First-principles data

[r2SCAN+rVV10] Ge(111), with one H on each top Ge atom, after adsorbing 0.8 O per nm², 1.25 nm² cell (remark: from a provisional projection): mean ICOHP of O–Ge pairs for added O bonded to 1 Ge and 1 H = -6.93 eV, avg. O–Ge ICOBI, added O coordinated by 1 Ge and 1 H atoms = 0.80, mean ICOHP(O–H) for added O with 1 Ge and 1 H neighbours = -9.11 eV, mean O–H ICOBI bond order of added O atoms bonded to 1 Ge and 1 H = 0.82